| crystal | symmetry | case | method | remark | result |
|---|---|---|---|---|---|
| V-W compound V3W | Fm-3m | (110) facet, 6.4 Å slab | DFT-r2SCAN | - | mean density of states in a window of roughly ±0.2 eV centred on EF 1.347 states/eV per atom |
| Ti-Co compound Ti2Co | I4/mmm | (110) facet, 10.4 Å slab | DFT-r2SCAN | - | mean density of states in a window of roughly ±0.2 eV centred on EF 0.790 states/eV per atom; spin polarization P close to the Fermi level 13.65 %; largest on-site spin moment 1.162 Bohr magnetons |
| Y-Ag-Zn compound Y3AgZn2 | P4/mmm | (101) facet, 6.7 Å slab | DFT-r2SCAN | - | mean density of states in a window of roughly ±0.2 eV centred on EF 1.093 states/eV per atom |
| lanthanum cobalt germanide LaCoGe2 | - | (001) surface slab, ~8 Å thick | DFT-PBEsol | - | mean density of states in a window of roughly ±0.2 eV centred on EF 0.859 states/eV per atom |
| Fe-Co-Pd compound FeCo3Pd2 | P3m1 | (11-20) facet, 3.9 Å slab | HSEsol | - | mean density of states in a window of roughly ±0.2 eV centred on EF 0.211 states/eV per atom; largest on-site spin moment 3.336 Bohr magnetons |
| Y-Ru-Ni compound Y5Ru4Ni | P4/mmm | - | HISS | - | mean density of states in a window of roughly ±0.2 eV centred on EF 0.376 states/eV per atom |
| L10 CoNi | P4/mmm | (110) surface, 5.1 Å film | DFT (LDA) | - | mean density of states in a window of roughly ±0.2 eV centred on EF 1.680 states/eV per atom; spin polarization P close to the Fermi level -74.51 %; largest on-site spin moment 1.813 Bohr magnetons |
| Ti-Mo-Pt compound Ti3Mo2Pt | P4/mmm | - | DFT-r2SCAN | - | mean density of states in a window of roughly ±0.2 eV centred on EF 0.928 states/eV per atom |
| barium gallium germanide BaGa2Ge2 | P-3m1 | (10-11) facet, 6.7 Å slab | DFT-r2SCAN | - | mean density of states in a window of roughly ±0.2 eV centred on EF 0.108 states/eV per atom |
| magnesium palladium antimonide Mg2Pd3Sb | - | (11-20) surface slab, film thickness ~9 Å, plane indexed on the ordered lattice, Ca replacing the outermost Mg atoms | vdW-DF2 | - | mean density of states in a window of roughly ±0.2 eV centred on EF 0.429 states/eV per atom |
| MgNi2In | P63/mmc | - | HSEsol | - | mean density of states in a window of roughly ±0.2 eV centred on EF 0.388 states/eV per atom |
| Hf5C4N | C2/m | (100) facet, 14.1 Å slab | DFT-PBEsol | - | mean density of states in a window of roughly ±0.2 eV centred on EF 0.341 states/eV per atom |
| Ba-Rh-Pd-Ga compound Ba2RhPdGa | P4/nmm | - | r²SCAN+SOC | doubtful | mean density of states in a window of roughly ±0.2 eV centred on EF 0.386 states/eV per atom |
| Nb-Au compound NbAu4 | I4/mmm | (101) facet, 8.6 Å slab | r²SCAN+SOC | - | mean density of states in a window of roughly ±0.2 eV centred on EF 0.506 states/eV per atom |
| platinum telluride PtTe5 | P2/m | - | DFT-HSE06 | - | mean density of states in a window of roughly ±0.2 eV centred on EF 0.133 states/eV per atom |
| Fe-Pt compound Fe8Pt | I4/mmm | - | DFT-HSE06 | - | mean density of states in a window of roughly ±0.2 eV centred on EF 0.351 states/eV per atom; spin polarization P close to the Fermi level -44.01 %; largest on-site spin moment 3.074 Bohr magnetons |
| barium nickel silicide BaNiSi | P4/nmm | (100) facet, 10.0 Å slab | WC | - | mean density of states in a window of roughly ±0.2 eV centred on EF 0.813 states/eV per atom |
| gold tin antimonide AuSn2Sb | R3m | (11-20) facet, 4.1 Å slab | HSEsol | - | mean density of states in a window of roughly ±0.2 eV centred on EF 0.347 states/eV per atom |
| tetra-auricupride (AuCu) | - | (101) facet, 6.6 Å slab | DFT-PBEsol | - | mean density of states in a window of roughly ±0.2 eV centred on EF 0.318 states/eV per atom |
| ScZrNi2 | Fm-3m | - | LDA+SOC | - | mean density of states in a window of roughly ±0.2 eV centred on EF 0.906 states/eV per atom; average electron speed at the Fermi level 3.697 10⁵ m/s |
| Au-Ag-Al compound AuAg4Al | Cmmm | (010) facet, 6.3 Å slab | MS0 | doubtful: the k-mesh, or the interpolation on it, may be too coarse | mean density of states in a window of roughly ±0.2 eV centred on EF 0.395 states/eV per atom |
| La3N2S | P-3m1 | (11-20) facet, 9.5 Å slab | vdW-DF3-opt1 | - | mean density of states in a window of roughly ±0.2 eV centred on EF 0.379 states/eV per atom |
| barium germanide Ba3Ge4 | Immm | (010) facet, 10.0 Å slab | DFT-HSE06 | - | mean density of states in a window of roughly ±0.2 eV centred on EF 0.363 states/eV per atom |
| Ir-Cu compound IrCu3 | P63/mmc | (10-10) facet, 13.4 Å slab | optB86b-vdW | - | mean density of states in a window of roughly ±0.2 eV centred on EF 1.015 states/eV per atom |